Simulation summary

According to PBE, the (1 0 0) face of TaW intermetallic (space group Cmmm) (9.7 Å slab) has a surface energy σ of 3.46 J m⁻².

According to PBE, the (0 1 0) face of ordered In0.75Al0.25P (space group Cm) (4.1 Å slab) has a surface energy σ of 0.51 J m⁻².

At the MACE-MPA-0 (machine-learned potential) level, the (1 0 0) face of GaIn3Te2Se2 (space group C2) (4.1 Å slab) shows a surface energy σ of 0.14 J m⁻².

At the PW91 level, the (1 1 0) face of B2 OsHf (6.8 Å slab) (remark: doubtful: it includes the strain energy of another functional's geometry) shows a surface energy σ of 2.54 J m⁻².

According to PBE+D3(BJ), the (11-20) face of ordered AlP0.5As0.5 (space group R3m) (7.9 Å slab) (remark: doubtful: it includes the strain energy of another functional's geometry) has a surface energy σ of 1.03 J m⁻².

According to SevenNet-l3i5 (machine-learned potential), the (1 0 0) face of CoCuAl2 intermetallic (space group Pmn21) (8.3 Å slab) has a surface energy σ of 1.46 J m⁻².

According to LDA, the (1 0 0) face of NbWMo intermetallic (space group Fmm2) (8.0 Å slab) (remark: doubtful: it includes the strain energy of another functional's geometry) has a surface energy σ of 3.85 J m⁻².

According to PBEsol, the (10-10) face of wurtzite HgTe (space group P63mc) (12.0 Å slab) has a surface energy σ of 0.15 J m⁻².

At the r2SCAN level, the (110) surface of Hf4TiN5 (space group I4/mmm) (4.5 Å film) (remark: doubtful: it includes the strain energy of another functional's geometry) shows a surface energy σ of 1.61 J m⁻².

According to MACE-MPA-0 (machine-learned potential), the (10-10) face of FePd intermetallic (space group R-3m) (5.5 Å slab) has a surface energy σ of 1.61 J m⁻².

According to PET-OMat-S (machine-learned potential), the (11-20) face of CoCu intermetallic (space group P-6m2) (5.0 Å slab) has a surface energy σ of 1.95 J m⁻².

According to LDA, the (0 1 0) face of Ga2AlLi3S3Se3 (space group Cm) (16.5 Å slab) (remark: doubtful: it includes the strain energy of another functional's geometry) has a surface energy σ of 0.51 J m⁻².

According to optB86b-vdW, the (0001) face of LiHg3 intermetallic (space group P63/mmc) (4.7 Å slab) (remark: doubtful: it includes the strain energy of another functional's geometry) has a surface energy σ of 0.49 J m⁻².

At the r2SCAN+SOC level, the (1 0 0) face of HfPtGe2 (hafnium platinum germanide) (space group Pmn21) (3.8 Å slab) (remark: doubtful: it includes the strain energy of another functional's geometry) shows a surface energy σ of 1.28 J m⁻².

At the PBEsol level, the (0 1 0) face of WTiO4 (tungsten titanium oxide) (space group Cmmm) (6.9 Å slab) shows a surface energy σ of 0.86 J m⁻².

At the PBE level, the (0 1 0) face of SiO2 (space group Cc) (4.4 Å slab) shows a surface energy σ of 0.53 J m⁻². In experiments on SiO2 (amorphous), the mean surface energy is 0.259 J/m² (296 K, heat of solution).